{"compound": "tetragonal Ni₉NbMg₂", "space_group": "P4/mmm, #123", "method": "r²SCAN", "elastic tensor component C11 [GPa]": 249, "elastic tensor component C12 [GPa]": 134, "elastic tensor component C13 [GPa]": 137, "elastic tensor component C33 [GPa]": 234, "elastic tensor component C44 [GPa]": 124, "elastic tensor component C66 [GPa]": 126}
{"compound": "Cu5Al", "space_group": "C2/m", "method": "r²SCAN", "elastic tensor component C44 [GPa]": 97.7, "elastic tensor component C55 [GPa]": 47.5, "elastic tensor component C66 [GPa]": 97.3, "elastic tensor component C15 [GPa]": 33.0, "elastic tensor component C25 [GPa]": -0.2, "elastic tensor component C35 [GPa]": -33.8}
{"compound": "orthorhombic GaCoCuO₄", "space_group": "Imma, #74", "method": "r²SCAN+U", "elastic tensor component C11 [GPa]": 298, "elastic tensor component C12 [GPa]": 106, "elastic tensor component C13 [GPa]": 158, "elastic tensor component C22 [GPa]": 318, "elastic tensor component C23 [GPa]": 154, "elastic tensor component C33 [GPa]": 264}
{"compound": "tetragonal Ag₂Pd₉Y", "space_group": "P4/mmm, #123", "method": "r²SCAN", "elastic tensor component C11 [GPa]": 185, "elastic tensor component C12 [GPa]": 130, "elastic tensor component C13 [GPa]": 136, "elastic tensor component C33 [GPa]": 185, "elastic tensor component C44 [GPa]": 71.3, "elastic tensor component C66 [GPa]": 63.8}
{"compound": "orthorhombic lanthanum oxycarbonate", "space_group": "Cmcm, #63", "method": "r²SCAN", "elastic tensor component C44 [GPa]": 70.1, "elastic tensor component C55 [GPa]": 38.4, "elastic tensor component C66 [GPa]": 28.7}
{"compound": "C14H15ClO2", "space_group": "P21", "method": "r²SCAN+rVV10", "elastic tensor component C44 [GPa]": 4.9, "elastic tensor component C55 [GPa]": 5.4, "elastic tensor component C66 [GPa]": 3.5, "elastic tensor component C15 [GPa]": 1.8, "elastic tensor component C25 [GPa]": 2.1, "elastic tensor component C35 [GPa]": 2.0}
{"compound": "monoclinic ZnCa₂SbP", "space_group": "P2₁/m, #11", "method": "r²SCAN+rVV10", "elastic tensor component C44 [GPa]": 27.7, "elastic tensor component C55 [GPa]": 11.7, "elastic tensor component C66 [GPa]": 31.2, "elastic tensor component C15 [GPa]": 10.7, "elastic tensor component C25 [GPa]": 1.1, "elastic tensor component C35 [GPa]": -1.7}
{"compound": "orthorhombic iron tetrafluoride", "space_group": "P2₁2₁2₁, #19", "method": "r²SCAN+U", "elastic tensor component C11 [GPa]": 35.4, "elastic tensor component C12 [GPa]": 27.7, "elastic tensor component C13 [GPa]": 15.9, "elastic tensor component C22 [GPa]": 54.7, "elastic tensor component C23 [GPa]": 23.7, "elastic tensor component C33 [GPa]": 56.6}